Calculated properties

r2SCAN+rVV10 run on bare anatase TiO2(101), F atom (bonded to H, and to Ti of the surface; donating an H bond to O) of intact adsorbed HF, coverage 0.86 per nm² finished: d(F–H) = 0.95 angstrom, length of the F-Ti bond to the substrate = 2.38 angstrom, H···A contact length of the donated hydrogen bond (A = O) = 1.85 angstrom, vertical distance above the highest heavy atom of the adsorbate-free surface = 1.1 angstrom